DFT results

formula	symmetry	case	functional	remark	result
Cd2Zn3O5	R3m	Mg substituting for Zn (site 1 of 3), 1 in 9	PBE	-	substitution energy -2.41 eV
monoclinic NiNaO2(100) surface	-	7.5 Å slab	optB88-vdW	-	density of states within about 0.2 eV of the Fermi level 0.322 states/eV per atom
Al2CuAg	P4mm, no. 99	-	LDA	-	density of states within about 0.2 eV of the Fermi level 0.364 states/eV per atom; mean Fermi velocity 8.664 10⁵ m/s
Nb2TaBaO6	Amm2, no. 38	neutral niobium vacancy, 30-site supercell, all Δμ = 0 relative to the elemental phases	LDA	doubtful	formation energy 0.28 eV